## Co at the Σ3 (111)[1-10] symmetric tilt grain boundary (coherent twin) in fcc Rh, 1.33 solute atoms per nm²
RPBE results
remark: the same calculation in r2SCAN missed its lab check
segregation energy from its most stable site in bulk Rh (negative if bound) (most stable site): -0.07 eV